{"compound": "NTa2", "space_group": "P-31m", "system": "P bound to the Ta vacancy, 5 Ta and 1 N around the P atom, N of the host moved out of lattice position", "method": "DFT (r2SCAN)", "minimum P-Ta distance [angstrom]": 2.35, "minimum P-N distance [angstrom]": 2.85, "off-centre distance of phosphorus from the closest ideal nitrogen site (vacated) [angstrom]": 0.60, "separation between the phosphorus atom and the closest vacant tantalum lattice site [angstrom]": 1.6}